Computed values

Formula & Space group & Functional & Computed band gap [eV] \\
\hline
tetragonal Ga5N4As & I-4m2, tetragonal & hybrid DFT (HSE06) & 0.00 \\